DFT results

rev-vdW-DF2 predicts that COOH on Mo(110) with 4.5 preadsorbed N(CH$_{3}$)$_{2}$ per nm² (surface cell area 1.12 nm²) (remark: the layer rearranges into a higher form than its reference, and a lower one may exist) has a closest O(ads)–Mo(surf) contact of 2.15 angstrom, a closest C(ads)–Mo(surf) contact of 2.13 angstrom, a maximum O–C bond distance in the adsorbate of 1.37 angstrom and an adsorbate O–H bond length of 0.98 angstrom.